Simulation summary

GGA-PBEsol gives the neutral Znᵢ defect in tetragonal ordered Zn₂Ge₀.₅Si₀.₅O₄ (space group I4̄) (28-atom cell) a calculated largest gap near E_F of 1.440 eV and a calculated gap between the highest occupied and lowest unoccupied levels of 1.440 eV.